Simulation summary

r2SCAN+U run on V2(SO4)3 in C2/c, at 300 K finished: κph ∥ a = 2.5 W/m·K, κL,b = 1.8 W/m·K, lattice part of the thermal conductivity along c = 2.7 W/m·K
DFT (r2SCAN) run on K2Zn2Si8O19 in C2, at 300 K finished: κph ∥ a = 1.7 W/m·K, κL,b = 1.6 W/m·K
DFT (r2SCAN) run on Sm2Zn(SO4)2(TeO3)2 in P-1, at 300 K finished: κph ∥ a = 2.6 W/m·K, κL,b = 1.9 W/m·K, lattice part of the thermal conductivity along c = 1.9 W/m·K
r2SCAN+U run on Fe2SiO4 in R-3, at 600 K finished: phonon thermal conductivity = 4.9 W/m·K, isotopically pure κph = 4.9 W/m·K, lattice thermal conductivity of a polycrystal with 100 nm grains = 4.2 W/m·K, lattice thermal diffusivity = 1.3 mm²/s, heat-capacity-weighted anharmonic phonon linewidth as a percentage of frequency = 3.5, cubic anharmonicity of the forces at classical thermal amplitudes as a percentage of the harmonic term = 21
DFT (r2SCAN) run on Be2(BO3)F in R-3c, at 300 K finished: phonon thermal conductivity = 13 W/m·K, isotopically pure κph = 13 W/m·K, lattice thermal conductivity of a polycrystal with 100 nm grains = 12 W/m·K, lattice thermal diffusivity = 6.1 mm²/s, heat-capacity-weighted anharmonic phonon linewidth as a percentage of frequency = 1.5
DFT (r2SCAN) run on Na3Sc(BO3)2 in P2_1/c, at 300 K finished: phonon thermal conductivity = 1.8 W/m·K, isotopically pure κph = 1.9 W/m·K, lattice thermal conductivity of a polycrystal with 100 nm grains = 1.7 W/m·K, lattice thermal diffusivity = 0.70 mm²/s, heat-capacity-weighted anharmonic phonon linewidth as a percentage of frequency = 5.4
DFT (r2SCAN) run on GaPO4 in C2221, at 300 K finished: κph ∥ a = 5.2 W/m·K, κL,b = 4.9 W/m·K, lattice part of the thermal conductivity along c = 7.9 W/m·K
DFT (r2SCAN) run on CuB2S4O16 in P-1, at 300 K finished: κph ∥ a = 1.2 W/m·K, κL,b = 2.9 W/m·K, lattice part of the thermal conductivity along c = 2.1 W/m·K